Calculated properties

DFT (PBEsol) run on Pt2Li3AgH4 (C2) (remark: doubtful: the cell and its end members may not have kept one structure) finished: ΔH_mix relative to PtAg2H2 (Immm) and PtLi2H2 (Immm) = 1.009 meV atom⁻¹